formula & symmetry & functional & remark & net magnetic moment [μB/atom] \\
\hline
Sr2CuIrO6 & I4/m & DFT-PBEsol & - & 0.00 \\
K2ZrF6 & I4/mmm & hybrid DFT (HSE06) & - & 0.00 \\
Hf₆Ir₇Al₁₆ intermetallic & Fm3̄m, #225 & DFT (r2SCAN) & - & 0.00 \\
ZnK₂SiS₄ & I4̄, #82 & hybrid DFT (HSE06) & - & 0.00 \\
Sr₂ZrReO₆ (strontium zirconium rhenium oxide) & Pmc2₁, #26 & DFT (r2SCAN) & - & 0.00 \\
Hf₃Pt₁₅Cu₂ intermetallic & P4mm, #99 & DFT-PBE & - & 0.00 \\
CsB3O5 & Fdd2 & DFT-PBE & - & 0.00 \\
Co₂IO₆ & P312, #149 & DFT (r2SCAN) & - & 0.00 \\
(PO2I2)(P2I5) & P1 & optB86b-vdW & - & 0.00 \\
Li₃NiMn₂F₁₂ (lithium nickel manganese fluoride) & I4₁md, #109 & hybrid DFT (HSE06) & - & 0.17 \\
KLiTe (potassium lithium telluride) & P4/nmm, #129 & DFT-PBE & - & 0.00 \\
Cs₂LiBiF₆ (cesium lithium bismuth fluoride) & Fm3̄m, #225 & DFT (r2SCAN) & - & 0.00 \\
NiCl₂ (nickel chloride) & R3̄m, #166 & DFT-PBE & - & 0.00 \\
FeCrNb₂O₈ (iron chromium niobium oxide) & P2, #3 & r2SCAN+U & - & 0.00 \\
Co₂PtS₃ (cobalt platinum sulfide) & P4₂/mmc, #131 & r2SCAN+rVV10 & - & 0.00 \\
Al₂V₃O₆ (aluminum vanadium oxide) & C2/m, #12 & r2SCAN+U & the magnetic order is undecided & 0.00 \\
Y₃RhTe₄ (yttrium rhodium telluride) & R3m, #160 & r2SCAN+rVV10 & - & 0.00 \\
CaTiN₂ (calcium titanium nitride) & I4̄2d, #122 & DFT-PBE & - & 0.00 \\
Li2NiGe & I4/mmm & DFT (r2SCAN) & - & 0.00 \\
CsVS2 & Immm & r2SCAN+rVV10 & - & 0.00 \\
Ti2VSi6 & Fddd & DFT (r2SCAN) & - & 0.00 \\
SrN (strontium nitride) & C2/m, #12 & r2SCAN+rVV10 & - & 0.00 \\
KTlHfCl6 & Pc & HSEsol & - & 0.00 \\
BaCd₂ZnSe₄ (barium cadmium zinc selenide) & I4̄2m, #121 & r2SCAN+rVV10 & - & 0.00 \\
Mn₄Al₃Si₅ (manganese aluminum silicide) & P4mm, #99 & DFT-PBEsol & the magnetic order is undecided & 0.08 \\
cubic double perovskite WZnBa₂O₆ & - & r2SCANh & - & 0.00 \\
MgMnSnSe₄ (magnesium manganese tin selenide) & Imma, #74 & DFT (r2SCAN) & - & 0.00 \\
normal spinel Mg2TiO4 & Fd-3m & PBE0 & - & 0.00 \\
FeNiSb₂ (iron nickel antimonide) & Pmma, #51 & DFT (r2SCAN) & - & 0.00 \\
BeSO4 & Pc & PBE0 & - & 0.00 \\
UCrC₂ (uranium chromium carbide) & Pnma, #62 & DFT (r2SCAN) & - & 0.00 \\
chalcopyrite GaLiTe₂ & - & DFT-PBE & - & 0.00 \\